- bixbyite In2O3 (Ia-3), Ga on In's site, S6-symmetric In site, charge +2: r²SCAN + T-matrix (remark: not checked against measurements; the defect's scattering is probably a little low; a charged defect's resonance can depend on the cell's size; rough, as an atom is too loosely held to be harmonic) lowest frequency of resonant phonon scattering, identified from phase shifts, sharp or broad 2.1 THz
- [TeOF4]²⁻ in aqueous solution, sq. pyramidal, singlet: ωB97M-V/SMD//B3LYP-D4 with 12 explicit outer waters Σq_IAO(outer H2O) -0.55 e
- reaction Si2H6* + Br* → SiH3SiH2* + HBr* on Si/Ti-terminated C54-TiSi2(131) (axes a < b < c): rev-vdW-DF2 (remark: not checked against measurements; an adsorbate has partly split) ΔE of reaction with adsorbates at infinite separation 1.02 eV
- hydroxylated β-Ga2O3(010), with 5.8 terminal OH and 5.8 bridging OH per nm², surface O atom (bonded to 2 Ga, and to Ga of the adsorbate; 1.8 Å below the adsorbate-free surface's top heavy atom) beside the adsorbed product of the step O-GaMe2* + N2O → O-GaMe(OMe)* + N2 (earlier: GaMe3 binds at O-H and loses Me as CH4), coverage 0.73 per nm²: r²SCAN ΔSCF on r²SCAN+rVV10 geometries (remark: its lab check passed, but had no case like this; the product may have lower forms) E_B(O 1s) (adsorbate-free surface E_vac = 0, calibrated to one experimental line) 536.23 eV, oxygen 1s core-electron binding energy shift (ΔCEBE) from the same level in the substrate 0.49 eV, ΔBE_initial(O 1s) vs. substrate peak 0.38 eV, final-state contribution to the O 1s core-level shift relative to the substrate peak 0.11 eV